At the r²SCAN level, a (100) slab of YB2C (No. 55) (10.0 Å film) shows a work function of 3.0 eV.
At the r²SCAN level, Ta3TiCu3 (P-6m2) shows a density of 12.34 g/cm³, a mean distance to the nearest neighbour of 2.554 Å, a lattice constant a of 4.903 Å, a lattice constant c of 5.051 Å, a mean distance from Ta to its 14 nearest neighbours of 2.897 Å and a mean distance from Ti to its 14 nearest neighbours of 2.949 Å.
According to GGA-PBEsol, a neutral Pd vacancy (V(Pd)) (11-fold site) in Pd5SnSe (No. 123) (28-atom cell) has a density of states within about 0.4 eV of the Fermi level of 0.542 states/eV per atom.
At the r²SCAN level, a (010) slab of CdHgZn2Te4 (No. 8) (6.6 Å film) shows a surface energy of 0.2 J/m².
At the r²SCAN level, a film with its surfaces parallel to the (110) planes of zirconium(IV) oxide (about 7 Å thick, with Se for the outermost O) shows an ionization potential of 4.8 eV.
At the GGA-PBEsol level, Zn4SSe2Te (No. 160) (remark: without LO-TO splitting) shows a top optical phonon of 307 cm⁻¹.
At the r²SCAN level, HfCoAl2 (No. 63) shows an energy of formation of -0.5 eV per atom.
According to WC, Zn substituting for Tl (next to 3 F and 3 O) in Tl3TeO3F3 (R3) (1 in 9) has a calculated widest gap near the Fermi level of 1.208 eV and a calculated gap between filled and empty levels of 0.072 eV.
At the r²SCAN+rVV10 level, a (010) slab of VW2Si6 (No. 71) (7.8 Å film) shows a density of states within about 0.2 eV of the Fermi level of 0.719 states/eV per atom.
According to vdW-DF3-opt2, the (010) surface of VNiGe (P21/m) (10.1 Å film) (remark: doubtful: it includes the strain energy of another functional's geometry) has a surface energy of 2.2 J/m².
According to HSE12s, a (110) slab of VMo (No. 227) (17.2 Å film) (remark: doubtful: it includes the strain energy of another functional's geometry) has a surface energy of 3.1 J/m².
According to EAM (force field), NiAgCu5 (I4mm) has a lowest optical phonon at the zone centre (negative if imaginary) of 59.83 cm⁻¹.
According to HSE, a neutral Rb vacancy (V(Rb)) in Rb2CrH5 (No. 123) (32-atom cell, from the pure elements) (remark: not the ground state; doubtful: it includes the strain energy of another functional's geometry) has a defect formation energy of 4.2 eV.
According to r²SCAN, V substituting for Ti in δ′-Ti2N (I41/amd) (12.5% V) has a density of states within about 0.4 eV of the Fermi level of 0.511 states/eV per atom.
At the GGA-PBEsol level, Ti2NbCo (No. 123) shows an elastic constant C13 of 137.2 GPa, an elastic constant C33 of 183.5 GPa, an elastic constant C44 of 70.85 GPa, a Poisson's ratio (Hill average) of 0.385, a longitudinal speed of sound in a polycrystal of 5.606 km/s and a transverse speed of sound in a polycrystal of 2.427 km/s.
At the rev-vdW-DF2 level, Ta4Mo3 (P6/mmm) (remark: doubtful: it includes the strain energy of another functional's geometry) shows an energy of formation of 0.0 eV per atom.
According to r²SCAN, Bi4O7 (P-1) has a mean electron mass of 1.27 electron masses.
At the r²SCAN+SOC level, the (100) surface of LaRuIrP2 (P4/nmm) (8.4 Å film) shows a work function of 3.8 eV.
At the GGA-PBEsol level, an Al-for-Sn substitution (Al(Sn)) (site 3 of 3) in Bi2Sn3As6 (No. 8) (1 in 9) shows a substitution energy of 0.0 eV.
At the LDA level, a neutral Si vacancy (V(Si)) (site 5 of 7) in Si7C4Ge3 (No. 1) (28-atom cell, from the pure elements) (remark: doubtful: it includes the strain energy of another functional's geometry) shows a defect formation energy of 1.5 eV.
At the r²SCAN+SOC level, a Br-for-I substitution (Br(I)) (2-fold site) in a sheet of scandium oxyiodide (12.5% Br) (remark: doubtful) shows an electron affinity of 3.8 eV.
At the LDA level, BaRh2GaAs (No. 107) shows a density of states within about 0.2 eV of the Fermi level of 0.300 states/eV per atom.
At the GGA-PBEsol level, a Ta-for-Zr substitution (Ta(Zr)) in Zr2TiAl (No. 225) (1 in 16) (remark: doubtful) shows a net spin moment of the cell of 10.94 μB.
According to rVV10, Bi3Te2Se2 (No. 12) has a density of states within about 0.2 eV of the Fermi level of 0.376 states/eV per atom.